{"formula": "alpha-SnO", "sg": "P4/nmm", "case": "As on O's site", "xc": "DD-RSH-CAM", "remark": "this charge state isn't settled", "distance from the As atom to its nearest neighbour, Sn (charge +1) [Å]": 2.58, "displacement of the As atom from the lattice site (charge +1) [Å]": 0.22, "distance from the As atom to its nearest neighbour, Sn (charge 0) [Å]": 2.58, "displacement of the As atom from the lattice site (charge 0) [Å]": 0.20, "distance from the As atom to its nearest neighbour, Sn (charge -1) [Å]": 2.59, "displacement of the As atom from the lattice site (charge -1) [Å]": 0.09}